We ran vdW-DF2 on hexagonal VTe₂ (space group P6̄m2, #187) (no spin) and found that its density of states within about 0.2 eV of the Fermi level is 1.276 states/eV per atom. When rhombohedral BaLa₂Ir (space group R3̄m, #166) is calculated with PBEsol, the density of states within about 0.2 eV of the Fermi level is 0.918 states/eV per atom, the mean Fermi velocity is 3.130 10⁵ m/s, the shear modulus (Hill average) is 10.04 GPa, the Young's modulus (Hill average) is 26.10 GPa, the elastic constant C11 is 51.08 GPa and the elastic constant C12 is 15.21 GPa. When YAg (space group Cmcm) is calculated with HSE06, the density of states within about 0.2 eV of the Fermi level is 0.640 states/eV per atom, the mean Fermi velocity is 3.725 10⁵ m/s, the shear modulus (Hill average) is 15.01 GPa, the Young's modulus (Hill average) is 41.62 GPa, the Poisson's ratio (Hill average) is 0.387 and the longitudinal speed of sound in a polycrystal is 3.523 km/s. We ran PBEsol on Nb3GaN (space group Cmcm) (+1.6% biaxial strain in the (001) plane) and found that its density of states within about 0.2 eV of the Fermi level is 0.501 states/eV per atom, its energy relative to the unstrained cell is 8.338 meV/atom and its mean in-plane stress, positive in tension is 5.742 GPa.